Simulation summary

According to HISS, CoMn (Pm-3m) (remark: doubtful; without LO-TO splitting) has a highest optical phonon frequency at Γ of 231 cm^-1.